crystal & system & theory & remark & result \\
\hline
a-SiO$_2$, surface OH number density = 4.1 per nm² & etch step (*O)2Si(OH)2 + H2O(g) → (*O)Si(OH)3 + *OH (H2O breaking the Si-O back bond), at a site where one Si atom starts bonded to O at 1.60, O at 1.63, O at 1.64, O at 1.64 Å, 1.45 nm² cell & ωB97M-V//r²SCAN+rVV10 with a CCSD(T) cluster correction & r2SCAN+rVV10 missed its lab check on barriers; a higher saddle may lie on the way; one patch of a glass that a learned potential made; one site of one small amorphous model; the surface is metastable, as it has a lower form & activation barrier (from the adsorbed state) 1.42 eV; transition-state energy (relative to the separated reactants) 0.85 eV \\
Si(001)-(2×1):H surface, apart from the reacting sites & reaction Si3H8(g) → SiH(SiH3)2* + H* (dissociative adsorption) at the two atoms of one dimer (bare Si and bare Si), 2.36 nm² cell & HSE06-D3(BJ)//r²SCAN+rVV10 & r2SCAN+rVV10 missed its lab check on barriers & activation barrier (from the adsorbed state) 0.31 eV; transition-state energy (relative to the separated reactants) -0.58 eV; reverse barrier 2.33 eV; overall barrier (largest rise from any state to a later one) 0.31 eV \\